formula, space group, case, theory, remark, result
Cu9Sn8, Fmm2, -, r²SCAN, -, shear modulus 43 GPa; Young's modulus 111 GPa
Ba1 Ge1 N2, Cmce, B_Ge, "the study of a defect (r2SCAN, against HSE06's band edges)", -, "defect's formation energy in mid-gap, under the growth that favours it 1.94 eV"
Cd2 Cu1 In1 S4, I-42m, -, r²SCAN, -, volume 23.2 Å³/atom
GeNb2S4, Pmma, -, r2SCAN+rVV10, -, density 4.88 g/cm³; energy above competing phases 49 meV/atom; cohesive energy 5.31 eV/atom; states at Fermi level 0.02 per eV per atom
MoB2O6, P2/c, -, r²SCAN, -, net moment 0.00 μB/atom
TiSn2O6, P42/mnm, (210) surface, r²SCAN, may be polar, surface energy 1.40 J/m2
Ir3 O14 Pb4 Pt1, Pmna, "Va_O[0], O-rich growth conditions", r²SCAN, -, defect formation energy 0.22 eV
As4 Au10 P8 Pd1 Tl6 Zn1(001) surface, Pm, slab: large, r²SCAN, -, adsorption energy of H by r2SCAN 0.05 eV; adsorption energy of CO by r2SCAN -0.58 eV; adsorption energy of H less that of CO by r2SCAN 0.63 eV
As1 Mg6 N2 P1, R32, -, r2SCAN+rVV10, -, volume 14.6 Å³/atom
Nb3SeS4, P3m1, -, RPBE, on (0001), potential of zero charge in RPBE 1.30 V; double layer's capacitance in RPBE 11.4 μF/cm²
Ga2 Ru2 Th1(010) surface, Fddd, -, r²SCAN, -, surface energy 1.48 J/m2
As1 Be2 Br1, I-42d, -, r²SCAN, -, volume 18.7 Å³/atom
As8 Ni9(111) surface, Fm-3m, without spin polarization, r2SCAN+rVV10, -, work function 4.48 eV
Co1 Fe2 Ga1 Ti2, P-3m1, -, r²SCAN, -, bulk modulus 210 GPa
Ba4 Cu1 Ni1 O12 Ti2, Cm, -, r²SCAN, -, bulk modulus 123 GPa
Ge2 Rh1 Tm2(20-1) surface, C2/m, -, r²SCAN, "on (20−1), nearest to Rh and Tm", energy of CH4's fragments side by side in r2SCAN 0.09 eV
KNaTiGeO5, Cmme, -, r²SCAN, -, electron self-trapping energy 1.11 eV; depth of the self-trapped electron's level 2.36 eV; self-trapping energy of an electron on a metal or metalloid 1.11 eV
Al1 Ga3 Mo1, R-3m, -, r2SCAN+rVV10, -, net moment 0.00 μB/atom
Mg4Mo2O9, C2/c, -, r2SCAN+U, -, density 4.50 g/cm³
Y3Pt5Se, P4/nmm, -, r²SCAN, -, energy of formation -1.33 eV/atom
Na5 S8 Ta1 W1, P-4, -, HSE06, -, theoretical least direct gap 2.52 eV
H1 Ni2 Pt6 Si8, P1, without spin polarization, r²SCAN, -, volume 13.8 Å³/atom
Ba1 Na1 O6 Sn1 Ta1(001) surface, P4/nmm, -, r²SCAN, may be polar, surface energy 1.34 J/m2
Nb1 Se1(103) surface, I41md, -, r2SCAN+rVV10, -, surface energy 1.09 J/m2